DFT results

Q: What does PBEsol give for a (10-10) film of Mg3RhCu2In3 (about 13 Å thick (on the ordered crystal's own axes), with Cd for the outermost In)?
A: The density of states within about 0.2 eV of the Fermi level is 0.434 states/eV per atom.

Task: estimate the PBEsol result for a (10-11)-oriented FeNi6 surface (space group No. 148) (t_film = 4.1 Å).
Answer: density of states within about 0.2 eV of the Fermi level 1.422 states/eV per atom and largest spin moment on one atom 2.837 μB

Q: What does PBEsol give for the (110) surface of Pt8Sn (space group I4/mmm) (11.8 Å film)?
A: The density of states within about 0.2 eV of the Fermi level is 1.130 states/eV per atom.

Q: What does LDA give for a thin (101)-oriented layer of CaCoSb2 (thickness t ≈ 8 Å (ordered-cell indices), Sn substitution at the outermost Sb sites)?
A: The density of states within about 0.2 eV of the Fermi level is 0.634 states/eV per atom.